Simulation summary

Li2Mg4Hf9N14 [P-3m1], wavelength: 633, thickness: 10 by r²SCAN => variation of reflectance R with polarisation at 633 nm 87 points
KNa4Au [P4/mmm] by r2SCAN, from the optical spectrum => intraband plasma frequency 4.19 eV
As8O11 [P1] by r²SCAN => volume 16.7 Å³/atom
H3AsO3 [P-3] by r2SCAN+rVV10 => computed band gap 4.01 eV
NaAlSe2 [Pna21] by DD-r2SCANH with spin-orbit coupling => smallest vertical gap relative to the band gap Eg, both from DD-r2SCANH 0.00 eV
SrRh3B2 [P6/mmm] by r²SCAN => volume 13.5 Å³/atom
δ-NH4Br by the Bethe-Salpeter equation (on r2SCAN's bands) => Eb^BSE (lowest singlet exciton) 0.545 eV, energy separation from S1 to the first bright excitonic state 0.000 meV, total oscillator strength density of the lowest-lying bright exciton 6.69 per nm³
Rb3Au3P2 [R-3m] by r2SCAN+rVV10 => net spin moment 0.00 Bohr magnetons per atom
Ca7Mg5Te4O24 [P1] by r²SCAN => net spin moment 0.00 Bohr magnetons per atom
LiCaLaSe3 [Imm2] by HSE => computed smallest direct gap 3.01 eV
AgSiF5 [I-4] by r²SCAN => volume 13.2 Å³/atom
YIn2 [Imma] by r2SCAN, Reuss's bound at 300 K => BR (300 K, r2SCAN) 58.2 GPa
Ba2Bi4GeS10 [P42/mbc] by r2SCAN+rVV10 => volume 25.8 Å³/atom
Ba2NH [R-3m] by HSE => net spin moment 0.00 Bohr magnetons per atom
SnSbTe [P3m1] by r2SCAN, from the optical spectrum => intraband plasma frequency 8.06 eV
CsSnF5 [C2/m] by r²SCAN => computed smallest direct gap 5.72 eV
BaCd3In2 [P6/mmm], wavelength: 633, thickness: 10 by GGA-PBE => C* value in CIELAB colour space 1, fraction of incident solar radiation absorbed by a flat surface 26 %, light transmittance τv of a layer of thickness 10 nm under daylight illumination 24 %, width of the hyperbolic energy window 0.00 eV, variation of reflectance R with polarisation at 633 nm 17 points
Ag2ZnGeS4 [Pmn21] by HSE => computed smallest direct gap 1.93 eV; vs experiment: Ag2ZnGeS4 (tetragonal, I-42m): band gap 2.5 eV
Mo5NiGe2 [I4/mcm], compare: mixture by LDA against the same mixture => LDA energy relative to the mixture of competing phases 79 meV atom⁻¹
SrZnSbF [P4/nmm] by HSE => volume 22.1 Å³/atom
GaOF [Pmn21] by r²SCAN => volume 10.5 Å³/atom
RbAs4O6Br [R3m] by r2SCAN+rVV10 => theoretical density 3.99 g/cm³, energy above the convex hull of competing phases 27 meV atom⁻¹, E_coh per atom 4.06 eV atom⁻¹
BaPdH2 [I4/mcm] by GGA-PBEsol => volume 15.2 Å³/atom
TlTaOI4 [C2] by r2SCAN, of the electrons alone, at long wavelengths => birefringence Δn 0.407, refractive index n 2.625